| compound | symmetry | case | method | remark | result | experimental value |
|---|---|---|---|---|---|---|
| FeMn$_2$Si | F$\bar{4}$3m | - | RPA@PBEsol | doubtful: it includes the strain energy of another functional's geometry | energy of formation -0.30 eV/atom | - |
| gamma-MnS | P6$_3$mc | at 4.5 GPa | HSE06 hybrid DFT | not the ground state | largest spin moment on one atom 4.477 μB | MnS (wurtzite, P63mc) at ambient pressure: ordered moment 5 μB (for Mn) |
| Hf2Co2Au | P4/mbm | - | PET-OMat-S (machine-learned potential) | - | bulk modulus 159 GPa | - |
| Al$_2$In$_2$P$_3$Sb | R3m | -3% biaxial strain in the (11-20) plane | GGA-PBEsol | - | density of states within about 0.2 eV of the Fermi level 0.087 states/eV per atom; energy relative to the unstrained cell 16.42 meV/atom; mean in-plane stress, positive in tension -3.520 GPa | - |
| Zr2Pt2GaBi | I-42d | +1% biaxial strain in the (110) plane | GGA-PBEsol | - | hole mass (harmonic mean over directions) 0.460 m_e; energy relative to the unstrained cell 2.913 meV/atom; mean in-plane stress, positive in tension 2.189 GPa | - |
| ZrHf$_2$S$_3$Te$_3$ | P3m1 | - | SCAN | - | calculated band gap 0.00 eV | - |
| Pt$_2$HfSe$_5$Te | P3m1 | +1.5% biaxial strain in the (0001) plane, other dimensions held | r²SCAN+rVV10 | - | energy relative to the unstrained cell 5.971 meV/atom; mean in-plane stress, positive in tension 2.595 GPa | - |
| Al$_2$Hg$_5$ | I4/mmm | at 2.5 GPa | DFT-LDA | - | reflectance at 589 nm 87.02 %; refractive index at 589 nm 1.321; extinction coefficient at 589 nm 5.942; refractive index at 193 nm 0.501; extinction coefficient at 193 nm 1.258 | - |
| CuFeS2 | I-4 | +1.5% uniaxial strain along [001] | GGA-PBEsol | - | net moment 0.00 μB/atom | - |
| Ni$_6$LaNaO$_8$ | R$\bar{3}$ | - | PBE+U | - | lattice constant a 8.142 Å; lattice constant c 9.813 Å | - |
| CaPtO3 | Cmcm | - | DFT-LDA | - | mean electron mass 1.04 m_e | - |
| Sn$_5$Pt$_2$ | R$\bar{3}$m | - | r2SCAN meta-GGA | - | density of states within about 0.2 eV of the Fermi level 0.360 states/eV per atom; shear modulus (Hill average) 30.64 GPa; Young's modulus (Hill average) 82.46 GPa; elastic constant C11 133.0 GPa; elastic constant C12 70.38 GPa; elastic constant C13 67.90 GPa | - |
| V$_6$Ta | I4/mmm | on the lattice of TaNb6 | HSE06 hybrid DFT | - | calculated band gap 0.00 eV | - |
| VTe$_2$ | P$\bar{6}$m2 | - | HSEsol | - | calculated band gap 0.50 eV | - |
| Ga$_3$InAsSb$_3$ | Amm2 | - | MACE-MPA-0 (machine-learned potential) | - | volume 29.8 Å³/atom | - |
| Zn$_4$IrFe | C2/m | - | GGA-PBEsol | - | density 10.81 g/cm³; mean distance to the nearest neighbour 2.473 Å; lattice constant a 8.902 Å; lattice constant b 4.154 Å; lattice constant c 5.207 Å; β of the conventional cell 125.6 ° | - |